| formula | case | method | remark | ΔE_ads, reactive, from the gas phase (exothermic < 0) [eV] |
|---|---|---|---|---|
| N2O adsorbate on Si–CH3-functionalized α-cristobalite SiO2(101) (Si–CH3: 4.9 nm⁻²) | coverage 0.61 per nm², reacted: CH3N2O (with CH3 from the surface, on Si) | r2SCAN+rVV10 | not checked against measurements; other products may be lower | -0.54 |
| N2H4 adsorbed on bare Si(100), with buckled dimers (p(2×2)) | coverage 0.85 per nm², reacted: split into 2 × NH2 (on Si), 1 N-N bond opened | ωB97M-V//r2SCAN+rVV10 | the same calculation in r2SCAN+rVV10 missed its lab check; other products may be lower | -4.73 |
| SiH3(NMe2) adsorbed on bare Pd(111) | coverage 0.95 per nm², reacted: split into SiC2H7N (on Pd) and 2 × H (on Pd), 2 Si-H bonds opened | vdW-DF2 | the same calculation in r2SCAN+rVV10 missed its lab check | -2.00 |
| atomic O adsorbed on aminated monoclinic HfO2(001), with 3.8 bridging NH2 and 3.8 bridging OH per nm² | coverage 0.95 per nm², reacted: NOH2 (with NH2 from the surface, on Hf) | ωB97M-V//r2SCAN+rVV10 | not checked against measurements; the surface is metastable, as it has a lower form; other products may be lower | -3.37 |
| WF6/α-Al2O3(0001) adsorption system, bare surface | coverage 0.73 per nm², reacted: split into WF4 (on Al and O) and 2 × F (on Al), 2 W-F bonds opened | rev-vdW-DF2//r2SCAN+rVV10 | not checked against measurements; other products may be lower | -3.44 |
| SiMe3(OEt) adsorbed on bare θ-TaN(0001), ending in Ta | coverage 1.12 per nm², reacted: split into SiC4H11O (on Ta), CH2 (on Ta) and H (on Ta), 1 Si-C and 1 C-H bonds opened | vdW-DF2 | the same calculation in r2SCAN+rVV10 missed its lab check; the surface is metastable, as it has a lower form; other products may be lower | -2.91 |
| SiF2 on Si0.5Ge0.5(100)-(2×1):H, one H on every dimer atom | coverage 0.82 per nm², reacted: its Si on 1 Ge and 1 Si, inserted into a surface bond, and in the surface 1 Ge-Si bond opened | HSE06-D3//r2SCAN+rVV10 | not checked against measurements; one random arrangement of the alloy; other products may be lower | -2.01 |
| 2,2,6,6-tetramethyl-3,5-heptanedione (enol) adsorbed on hydroxylated monoclinic ZrO2(-111), with 4.5 bridging OH per nm² | coverage 0.56 per nm², reacted: split into C11H19O2 (on Zr) and H (on O), 1 O-H bond opened | HSE06-D3//r2SCAN+rVV10 | not checked against measurements; other products may be lower | -2.09 |
| atomic N adsorbed on chlorinated rutile TiO2(110), with 2.6 terminal Cl and 2.6 bridging Cl per nm² | coverage 0.87 per nm², reacted: NCl (with Cl from the surface, on Ti) | HSE06-D3//r2SCAN+rVV10 | not checked against measurements; depends on the slab's thickness; other products may be lower | -1.83 |
| Co(CO)3(NO) on Ru(0001)-(1×1)-H with H in fcc hollow sites | coverage 0.99 per nm², reacted: CoC3HNO4 (with H from the surface, on H and Ru) | vdW-DF2 | not checked against measurements; other products may be lower | -0.08 |